Simulation summary

crystal & system & method & remark & A(⁴⁵Sc) principal value of smallest magnitude [MHz] & eigenvalue of the hyperfine matrix A(⁴⁵Sc) with the middle absolute value [MHz] & largest-magnitude principal ⁴⁵Sc HFCC [MHz] & core contribution to the ⁴⁵Sc Fermi contact term [MHz] \\
\hline
MgO & pair made of a Sc-on-Mg substitution and a F-on-O substitution (ScMg–FO), charge 0, spin 1, about Cs symmetry, nucleus: Sc with 5 O at 2.19 to 2.26 Å and 1 F at 2.34 Å, part of the defect and with the most spin & HSE06 hybrid DFT & transition-metal guests' couplings missed their lab check; the ground state is unsure; the orbital term is left out, and may be large & 37.4 & 83.2 & 106 & -78.4 \\